According to HSE06, Ti_ad on free-standing ML 2H-WSe2 (remark: the same atoms are lower as another defect; such sites, shapes and spins missed their lab check) has an elevation of the titanium atom above the sheet's outer plane of atoms with charge +1 of 1.76 Å, a q_Bader(Ti), charge state +1 of 0.99 e, a total spin magnetisation (q = 0) of 4 μ_B, a d(Ti–Se) to the nearest neighbour at q = 0 of 2.55 Å, an elevation of the titanium atom above the sheet's outer plane of atoms with charge 0 of 1.69 Å and a q_Bader(Ti), charge state 0 of 0.80 e.
At the rev-vdW-DF2 level, the band of the Si-H stretch of SiH bonded to three C (mixed with the Si-H stretch of SiH3 bonded to C; the lower in wavenumber of 2 such; 2 modes per cell) at the reacting site after the step SiH4(g) → SiH3* + H* (at two bonded surface atoms (bare Si and bare C)) on H-terminated 4H-SiC(11-20) (apart from the reaction site) (1.1 nm² cell) (remark: not checked against measurements; the product may have lower forms) shows an IIR per cell (E ⊥ surface) of 5.4 km/mol.
According to rev-vdW-DF2, B in place of one Ti atom 4.5 Å below the Ti(0001) surface (remark: this method missed its lab check on pure metals; magnetic, but relaxed without spin) has a ΔE_sub (B from BH3(g) − 3/2 H2(g), Ti to Ti(s)) of -0.74 eV.
According to r2SCAN, an O atom (neighbours Ga at 1.87 Å (which has 4 O), Ga at 1.94 Å (5 O), Zn at 1.99 Å (6 O), Ga at 2.17 Å (4 O); 2.43 Å from the defect) at interstitial H (charge -1; as H on metal; nearest metals Ga at 1.6 Å, Ga at 2.2 Å, In at 2.2 Å, Ga at 2.8 Å and Zn at 3.0 Å) in InGaZnO4 (amorphous, quench rate = 270 K/ps) (remark: such values missed their lab check; a learned potential made the glass; usually not the lowest form at this charge) has a ¹⁷O QCC (C_Q) of -3.22 MHz and an asymmetry parameter η of the electric field gradient tensor of 0.82.
At the transition-state theory on HSE06-D3(BJ)//r2SCAN+rVV10 level, the reaction GaCl3 → GaCl2* + Cl* on non-crystalline Al2O3 with 7.2 surface OH groups per square nanometer (1.11 nm² cell, gas at 10 Pa) (remark: r2SCAN+rVV10 missed its lab check on sticking probabilities; a higher saddle may lie on the way; includes a surface proton's move; one patch of a glass that a learned potential made; other bonds change too; the slab has a lower form) shows a log10[k(250 °C)/s⁻¹] for the adsorbed precursor state reacting of 7.3.
According to r2SCAN with HSE06 band edges, Ti_i in monoclinic gallium(III) oxide (with the pure elements as reservoirs) (remark: a lower state may be missing; an unsure finite-size correction; not checked against measurements) has a defect formation energy E^f for a mid-gap Fermi level of -3.40 eV and an equilibrium charge state for a mid-gap Fermi level of 4 e.
According to B3LYP-D4/C-PCM, the second intermediate in the aqueous cleavage of the Y-O bond of YCl2(H2O)-OY(OH)2(H2O) (a cluster model of Y2O3) by H2O2 (keeping its O-O bond) (3 further explicit waters, etchant at 1 mol/L, a path on which the metal first binds the new group; at this point: with the bond whole and a new group other than water on the metal) has an Y(central)–O(leaving) bond length of 2.340 Å.
According to ωB97M-V//ωB97X-D3(BJ), gaseous Au(PH3) (name: (phosphine)gold) has an Au 6s character of the vertically ionized orbital of 68 %, a P 3p character of the vertically ionized orbital of 12 %, a P 3s character of the vertically ionized orbital of 9 %, a fraction of the orbital vacated by vertical ionization not spanned by the occupied free-atom shells of 7 % and a root-mean-square orbital radius r_rms of the electron removed by vertical ionization of 2.0 Å.